Computed values

Calculations on one Ge interstitial in phosphorus-doped silica glass with one P per eight Si (charge state +3, averaged over the lowest-energy site in each cell) with DFT-r2SCAN (remark: this method missed its lab check; the glass is a bond-switching model) yield a distance from Ge to its nearest atom of 1.75 Å.
Calculations on As-site Ge at the 30° Ga-core Shockley partial in gallium arsenide [F-43m, #216] (Burgers vector 1/6⟨112⟩, line along ⟨110⟩, glide plane (111), core structure: glide set, with its core atoms paired along the line, one defect per 16.0 Å of line) with DFT-r2SCAN yield a distance from Ge to its nearest atom (at the core, charge +1) of 2.36 Å, a Löwdin charge of Ge (at the core, charge +1) of -0.17 e, a distance of its best site from the core's centre (charge +1) of 2.1 Å and an excess Voronoi volume of its best site in the clean core (charge +1) of 0.6 %.
With DFT-r2SCAN, we obtain for Lomer edge dislocation with an Ge interstitial in silicon [Fd-3m, #227] (Burgers vector 1/2⟨110⟩, line along ⟨110⟩, glide plane (001), core structure: 5/7 ring, one defect per 15.4 Å of line) (remark: the crystal between the cell's cores is strongly sheared) a distance from Ge to its nearest atom (at the core, charge 0) of 2.36 Å, a Löwdin charge of Ge (at the core, charge 0) of 0.04 e, a distance of its best site from the core's centre (charge 0) of 1.2 Å and an excess Voronoi volume of its best site in the clean core (charge 0) of 9.0 %.